Computed values

- Si vacancy (V_Si) near the SiO₂/4H-SiC(1-100) interface, in 4H-SiC, 3.8 Å from interface 2, site coordinated by 4 C: DFT-HSE06 (remark: one site in one model; this method missed its lab check) isotropic C-13 hyperfine coupling of the atom with the most spin at charge state -1 39.5 MHz
- C_O with added F near the a-SiO₂/a-InGaZnO₄ interface, in the amorphous InGaZnO₄, 1.7 Å away from interface 1: DFT-HSE06 (remark: one site in one model; the passivant doesn't stay bonded at the defect; this method missed its lab check) isotropic C-13 hyperfine coupling of the atom with the most spin at charge state 0 131.9 MHz